Task: estimate the LDA on r²SCAN+rVV10 geometries result for a vacuum-separated HfO2 (011) slab containing 8 cation planes and constructed from the non-centrosymmetric orthorhombic structure (space group Pca2_1) (polar axis along c, 5 H2O adsorbed on each surface per 37 Å² cell) (remark: the same calculation in r2SCAN+rVV10 missed its lab check; includes the effect of the field from its faces' net charge; the bare film is only metastable).
Answer: average adsorption energy E_ads per H2O molecule, referenced to the clean slab (negative if favourable) -1.529 eV

Task: estimate the r²SCAN+rVV10 result for a vacuum-separated ZrO2 (011) slab containing 8 cation planes and constructed from the non-centrosymmetric orthorhombic structure (space group Pca2_1) (polarization axis c, -3% applied biaxial strain, 1 OH⁻ bound to the positively poled surface and as many H⁺ to the negatively poled one per 36 Å² cell) (remark: not checked against measurements; the bare film is only metastable; it may have no barrier to the lower form; only metastable).
Answer: ΔE per surface charge pair added by H2O uptake, vs. the bare slab (negative if favorable) -4.340 eV

Q: What does one-shot HSE06 on r²SCAN+rVV10 orbitals and geometries give for a vacuum-separated Hf0.5Zr0.5O2 (011) slab containing 8 cation planes and constructed from the non-centrosymmetric orthorhombic structure (space group Pca2_1) (spontaneous polarization along c, Hf/Zr/Hf/Zr plane sequence, top and bottom surfaces each with 1 NH3 added per 37 Å²) (remark: not checked against measurements; includes the effect of the field from its faces' net charge; the bare film is only metastable; it may have no barrier to the lower form; only metastable)?
A: The average adsorption energy E_ads per NH3 molecule, referenced to the clean slab (negative if favourable) is -1.163 eV.